First-principles data

When VNi15Si4 (P4/mmm) is calculated with r2SCAN meta-GGA, the closest Ni–Si contact distance is 2.42 angstrom, the distance between nearest nickel atoms is 2.45 angstrom and the closest V–Ni contact distance is 2.46 angstrom.